{"formula": "In3TiSn2N2", "sg": "P3m1", "xc": "HSE06", "calculated E_gap [eV]": 0.00}
{"formula": "MnNb2O6 (manganese(II) niobate)", "sg": "P4_2/mnm", "xc": "GW (G0W0 from r2SCAN)", "calculated E_gap [eV]": 1.87}
{"formula": "C4H16B5NO11", "sg": "P1", "case": "biaxial ε∥ = +0.75%, (001) plane", "xc": "HSE12", "calculated E_gap [eV]": 7.69}
{"formula": "Cd1 Li2 S2 Se2 Si1", "sg": "Fmm2", "xc": "r2SCAN", "calculated E_gap [eV]": 2.38}